According to HSE, a neutral antimony monovacancy (next to 4 In) in monoclinic In5GaAs3Sb3 [Cm] (36-atom supercell, referenced to the pure elements) (remark: doubtful: it includes the strain energy of another functional's geometry) has a defect formation enthalpy ΔHf of 2.50 eV. According to optB88-vdW, tetragonal Ti2NbSn [P4/mmm] has a D(E) averaged from about 0.4 eV below to about 0.4 eV above EF of 0.904 states/eV per atom. According to GAM, the (101) surface plane of tetragonal CaPd4In2 [I4/mcm] (11.6 Å slab) has a D(E) averaged from about 0.2 eV below to about 0.2 eV above EF of 0.455 states/eV per atom. At the r²SCAN+rVV10 level, orthorhombic WSeTe [Pmmn] shows an a-axis length of 3.420 Å, a lattice constant b of 13.86 Å and a unit-cell edge length c of 5.916 Å. At the r²SCAN level, orthorhombic Ga5AlAs2Sb4 [Pmm2] shows an a-axis length of 4.241 Å, a lattice constant b of 4.242 Å and a unit-cell edge length c of 17.91 Å. At the B3LYP level, ruthenium replacing titanium in anatase TiO2 (on 1 of 10 sublattice sites) (remark: doubtful) shows a calculated widest DOS gap near the Fermi level EF of 2.350 eV. When undoped TiO2 (anatase, I41/amd) is measured, the band gap is 3.2 eV. At the SOGGA level, F substituting for O in La5Sn3O [Fmmm] (1 in 4) shows a D(E) averaged from about 0.4 eV below to about 0.4 eV above EF of 0.858 states/eV per atom. At the r²SCAN level, F substituting for N in Cu3N [Pm-3m] (1 in 8) (remark: doubtful: two programs disagree under PBEsol) shows a substitutional energy of -1.81 eV. According to r²SCANh, a neutral interstitial lithium atom in hexagonal LaH3O3 (calculated in a cell of 28 atoms) has a calculated widest DOS gap near the Fermi level EF of 3.642 eV, a calculated HOMO-LUMO energy gap ΔEHL of 1.081 eV, a net spin magnetic moment per cell of 1 μ_B and a highest spin moment of any atom of 0.027 μ_B. According to BEEF-vdW, the (10-10) surface plane of hexagonal UOs2 [P63/mmc] (4.7 Å slab) (remark: doubtful: it includes the strain energy of another functional's geometry) has a surface formation energy of 2.51 J m⁻². At the r²SCAN+SOC level, the (110) surface plane of orthorhombic Hf3TiIn [Cmcm] (8.1 Å slab) shows a calculated energy band gap of 0.00 eV. At the r²SCAN+D3(BJ)-ATM level, Ru5Pt3 [Cmm2] shows a D(E) averaged from about 0.4 eV below to about 0.4 eV above EF of 1.161 states/eV per atom. At the DFT-LDA level, monoclinic HfTiSe2Te2 [Cm] (remark: doubtful: it includes the strain energy of another functional's geometry) shows an E_f of -0.97 eV per atom. At the r²SCAN+SOC level, tetragonal SrScAg2 [P4/mmm] shows a D(E) averaged from about 0.4 eV below to about 0.4 eV above EF of 0.765 states/eV per atom. At the SOGGA level, monoclinic La4SbP2Se [P2/m] shows a D(E) averaged from about 0.4 eV below to about 0.4 eV above EF of 0.318 states/eV per atom. According to SCAN+rVV10, the (100) surface of MgY2Cu2 [P4/mbm] (11.4 Å film) (remark: doubtful) has a D(E) averaged from about 0.2 eV below to about 0.2 eV above EF of 0.781 states/eV per atom. At the r²SCAN level, the (110) surface plane of tetragonal ScHfCu [I4mm] (8.9 Å slab) shows a work function of 3.38 eV. At the SOGGA level, the (10-10) surface plane of hexagonal Ti3Ir2Ge3 [P-62m] (12.2 Å slab) (remark: doubtful: it includes the strain energy of another functional's geometry) shows a surface formation energy of 2.38 J m⁻². According to HISS, the (10-10) surface plane of rhombohedral ordered W0.625Mo0.375 [R32] (6.1 Å slab) (remark: doubtful: it includes the strain energy of another functional's geometry) has a surface formation energy of 4.04 J m⁻². At the r²SCAN level, a neutral Nb-on-W antisite (site 2 of 3) in NbW7 [R-3m] (32-atom cell) shows a mean outward NN displacement Δr around the defect of 0.015 Å and a largest host-atom relaxation distance of 0.016 Å. At the r²SCAN level, NiRhAl4 [P4/mmm] shows a calculated energy band gap of 0.00 eV. At the rVV10 level, selenium replacing sulfur in hexagonal ordered YTe0.5S0.5 [P63/mmc] (on 1 of 8 sublattice sites) shows a D(E) averaged from about 0.4 eV below to about 0.4 eV above EF of 0.349 states/eV per atom. According to MACE-MPA-0 (machine-learned potential), monoclinic Sr2Bi2O2S3 [C2/m] has a V/N of 23.6 A^3/atom. At the PET-OMat-S (machine-learned potential) level, the (101) surface of Zr5RuFe4 [P4/mmm] (9.3 Å film) shows a surface formation energy of 2.22 J m⁻². According to DFT-LDA, La6In2GaGe [F222] has a D(E) averaged from about 0.4 eV below to about 0.4 eV above EF of 0.850 states/eV per atom. At the r²SCAN level, tetragonal Y4HfTiIr2Si4 [I-42m] shows a V/N of 19.8 A^3/atom. According to MS1, monoclinic PdGa3Sn [P21/m] has a calculated energy band gap of 0.00 eV. At the HSE12s level, the (11-20) surface plane of trigonal NaRhS2 [P-3m1] (10.8 Å slab) (remark: doubtful: it includes the strain energy of another functional's geometry) shows a surface formation energy of 1.12 J m⁻². At the mTASK level, a nanosheet of CdCl2-type CoCl2 (3 ML) shows a highest spin moment of any atom of 2.747 μ_B. According to GAM, tetragonal ordered In0.5Ga0.5Se [P4/mmm] has a bulk modulus K of 37 GPa. According to r²SCAN, a film with its surfaces parallel to the (100) planes of V6Mo (roughly 9 Å in thickness, a {332} face of the cubic parent, outermost vanadium substituted with tantalum) has a work function of 3.69 eV. At the r²SCAN level, cubic La2AuGe [Fm-3m] shows a calculated energy band gap of 0.00 eV.